Computed values

Within r²SCAN shifted to the HSE06 gap, monoclinic Pd₃FeKO₈ (Cm) is found to have a principal index of refraction at λ = 589 nm with vibration direction 23° from c of 3.27, an index of refraction at 589 nm along a principal axis tilted 11° from b of 3.42 and a real part of the refractive index at 589 nm with the electric field 64° off the a axis of 3.67.
monoclinic Ta₂Bi₂CaO₉ (C2/m) was studied in r²SCAN shifted to the HSE06 gap, where its principal index of refraction at λ = 589 nm with vibration direction 46° from c equals 2.20, its refractive index at 589 nm for light polarized along b equals 2.25 and its real part of the refractive index at 589 nm with the electric field 37° off the a axis equals 2.32.
Within r²SCAN+U shifted to the HSE06 gap, tetragonal PaMn₂BiO₈ (I4̄m2) is found to have an ordinary refractive index at 589 nm of 2.81 and a nc(589 nm) of 2.83.
Within r²SCAN shifted to the HSE06 gap, FrLa(SeO4)2 (P-3) is found to have an ordinary refractive index at 589 nm of 1.62 and a nc(589 nm) of 1.65.